First-principles data

| Compound | Case | Theory | Remark | Result |
|---|---|---|---|---|
| freestanding (112)-oriented tetragonal Hf0.5Zr0.5O2 (P42/nmc) thin film with a thickness of 8 cation layers | hkl for a 3.6 × 3.6 × 5.2 Å cell, Hf/Zr planes alternating, +1 O (peroxide) per face per 37 Å² | r2SCAN+rVV10 | not checked against measurements | mean bond length in cation layer 1 (counted from the surface, mean of both faces) 2.109 Å; mean bond length in cation layer 2 (counted from the surface, mean of both faces) 2.146 Å; mean bond length in cation layer 3 (counted from the surface, mean of both faces) 2.178 Å; mean bond length in cation layer 4 (counted from the surface, mean of both faces) 2.130 Å |
| vacuum-separated ZrO2 (011) slab containing 8 cation planes and constructed from the non-centrosymmetric orthorhombic structure (space group Pca2_1) | polar axis c, in-plane lattice relaxed, with areas as cut, with 1 × (OH⁻ added on the positive face and H⁺ added on the negative face) per 38 Å² cell | r2SCAN+rVV10 | not checked against measurements | mean bond length in cation layer 1 (counted from the polarization's positive face) 2.087 Å; mean bond length in cation layer 2 (counted from the polarization's positive face) 2.138 Å; mean bond length in cation layer 3 (counted from the polarization's positive face) 2.150 Å; mean bond length in cation layer 4 (counted from the polarization's positive face) 2.144 Å; mean bond length in cation layer 5 (counted from the polarization's positive face) 2.142 Å; mean bond length in cation layer 6 (counted from the polarization's positive face) 2.141 Å |